[PBEsol] vanadium oxide VO2 (Pnma), (010) slab, 7.6 Å film: net magnetization = 0.33 μ_B/atom